First-principles data

At the r2SCAN+rVV10 level, a top Zn atom (originally bonded to 5 F) carrying 2 Cl (the surface has 2 F fewer) on (101) surface of ZnF$_2$ (1.32 nm² cell) (remark: a state may be metastable) shows a net Bader charge on the Zn atom of 1.38 e, a total Bader charge of the ligands of -1.18 e, a Zn atom outward displacement of 0.10 Å, a minimum Zn-surface bond length of 2.00 Å and a N$_b$(Zn–surface), remaining of 3. At the r2SCAN+rVV10 level, a neutral Zn atom on In's site in adsorbate-free InN(10-10) (1.61 nm² cell) shows a q$_{Bader}$(Zn), first atomic layer of 1.08 e, a Bader charge of the Zn atom in the second atomic layer of 1.15 e, a Zn Bader charge, third atomic layer of 1.11 e, a q(Zn), Bader, 4th atomic layer of 1.13 e and a net Bader charge on the Zn atom in the sixth atomic layer of 1.13 e.